Calculated properties

Calculations on tetragonal SrTiO3 in P4mm, no. 99 with DFT (PBE) (remark: doubtful) yield a unit-cell parameter c of 3.977 Å.
Calculations on orthorhombic HfZrN in Cmmm, no. 65 (1 + 1 superlattice) with DFT (PBEsol) yield a volumetric mass density of 10.20 g/cm^3, a nearest-neighbor distance averaged over all atoms of 2.227 Å, a unit-cell edge length a of 7.482 Å, a unit-cell parameter b of 7.603 Å, a unit-cell parameter c of 3.249 Å and an average distance between Hf and its 3 nearest neighbours of 2.224 Å.
Calculations on monoclinic Pd4SiGe3 in Pm, no. 6 with r2SCAN meta-GGA yield a cell volume per atom of 16 Å^3/atom.
Calculations on an isolated sheet of Sb2Te3 with PBE+D3(BJ) yield an ionization energy of 4.9 eV.
Calculations on Cd2Mg2SeTe3 in Pmm2 with HSE06@PBE yield a calculated band gap of 1.9 eV.
With DFT-LDA, we obtain for orthorhombic SnGeSTe in Pmc21, no. 26 (remark: doubtful: it includes the strain energy of another functional's geometry) a heat of formation of -0.2 eV atom⁻¹.
With PET-MAD-S 1.6 (machine-learned potential), we obtain for monoclinic In2GaAlAs2P2 in Pm, no. 6 (4 + 4 superlattice) a cell volume per atom of 24 Å^3/atom.
Calculations on tetragonal KLaTiRuO6 in P4/mmm, no. 123 (2 + 2 superlattice) with DFT (PBEsol) (remark: doubtful) yield a net magnetic moment μ of 0.2 μB/atom.